First-principles data

Within MACE-MPA-0 (machine-learned potential), Sb2Se2Sn2Te3 (Cm, no. 8) (remark: doubtful: the cell and its end members may not have kept one structure) is found to have an alloy formation enthalpy from the Cm parent compounds Sn2Sb2Se5 and Sn2Sb2Te5 of 16.98 meV per atom. Within PBEsol+D3(BJ), Sb2SeSn2Te4 (Cm, no. 8) is found to have an alloy formation enthalpy from the Cm parent compounds Sn2Sb2Se5 and Sn2Sb2Te5 of 14.56 meV per atom.